Simulation summary

Calculations on an O atom (bonded to 1 In, 1 Ga and 2 Zn; 3.08 Å from the defect) at an O vacancy holding two H (charge +2; as one H on metal and a hydroxyl; the missing O was bonded to 1 Ga and 2 Zn; nearest metals Ga at 1.8 Å, Zn at 2.5 Å, Zn at 2.8 Å, In at 3.1 Å and Ga at 3.7 Å) in low-density a-InGaZnO4 (ρ = 4.75 g/cm³) with r²SCAN (remark: such values missed their lab check; a learned potential made the glass) yield an electric quadrupole coupling constant C_Q of the O-17 nucleus of 1.74 MHz and a quadrupolar asymmetry parameter ηQ of 0.51.